CdIn4P4S in R3m by r2SCAN → mass density 4.70 g cm⁻³, decomposition energy (negative if stable) 8 meV atom⁻¹, E_coh per atom 3.17 eV atom⁻¹